We ran r²SCAN+rVV10 on HBO<sub>2</sub> (space group #14) and found that its energy of formation is -2.04 eV/atom. Experimentally, HBO2 (P21/c) has a formation enthalpy of -189.8 kcal/mol (II, monoclinic, single crystal, 298 K, solution calorimetry).